Compound; Space group; Case; Method; Remark; Surface energy [J/m²]
(001) ScSbS3 surface; P2_1/m, #11; -; r2SCAN meta-GGA; -; 0.03
(211) Y2Rh2In surface; P4/mbm, #127; -; r2SCAN meta-GGA; -; 1.17
(101) Ag2MgO4 surface; I4_1/amd, #141; -; r2SCAN+U+rVV10; -; 1.14
(010) Dy2AsSe surface; Pmmn, #59; -; r2SCAN+rVV10; -; 0.86
Fe8Al; R-3; (3-1-21) surface; r2SCAN meta-GGA; -; 2.60
(100) Li3Pd surface; Fm-3m, #225; -; r2SCAN meta-GGA; -; 0.71
Sr2SnS4; Ama2; (010) surface; r2SCAN meta-GGA; -; 0.46
(211) Th2In surface; I4/mcm, #140; -; r2SCAN+rVV10; -; 1.32
YHf2N3; P-3m1; (0001) surface; GGA-PBEsol; -; 2.41
(30-31) Hf3Sn surface; P6_3/mmc, #194; -; r2SCAN+rVV10; -; 1.89
(10-10) MoTe surface; P6_3/m, #176; -; GGA-PBEsol; -; 0.06
(511) pyrite-type CdS2 surface; -; -; r2SCAN meta-GGA; may be polar; 0.49
(112) Ta2Ge surface; I4/mcm, #140; -; r2SCAN meta-GGA; -; 1.98
(001) Fe3Al3Sn2 surface; P-1, #2; -; r2SCAN meta-GGA; -; 0.87
(001) Ta4NbGe3 surface; I4/mcm, #140; -; r2SCAN meta-GGA; -; 1.99
(001) CuAl3P2Se2 surface; P-4m2, #115; -; r2SCAN meta-GGA; -; 0.34
(10-17) InS surface; R3m, #160; -; r2SCAN+rVV10; may be polar; 0.64
(10-11) gamma-In2Se3 surface; -; -; r2SCAN+rVV10; -; 0.47
(1-11) FePd15Se32 surface; P-1, #2; -; r2SCAN meta-GGA; -; 0.61
K3GaS3; P21/c; (10-2) surface; r2SCAN meta-GGA; -; 0.29
(211) MgIn2S4 surface; P4_122, #91; -; r2SCAN+rVV10; -; 0.71
(001) Rh2CdGa surface; P4/mmm, #123; -; r2SCAN meta-GGA; -; 1.68
Nb2B; I4/mcm; (312) surface; r2SCAN meta-GGA; -; 2.91
L12 NbZn3; Pm-3m; (211) surface; r2SCAN+rVV10; -; 2.43